According to hybrid DFT (HSE06), Al on Hf's site next to Lu on Hf's site in monoclinic HfO2 (P21/c) (charge -1, spin 1/2, about C1 symmetry, nucleus: O with 1 Al at 1.89 Å, 1 Hf at 2.14 Å and 1 Lu at 2.57 Å, with the most spin) (remark: this charge is never the stable one) has an a_iso(¹⁷O) of -55.5 MHz, an axial component of the ¹⁷O hyperfine tensor, (A∥ − A_iso)/2 of -88.5 MHz, a ¹⁷O C_Q of -9.67 MHz, a quadrupolar asymmetry parameter η_Q of 0.63, a N↑ − N↓ in the atom's Voronoi cell of 0.564 electrons and an integrated s spin density inside the atomic PAW sphere of 0.011 electrons.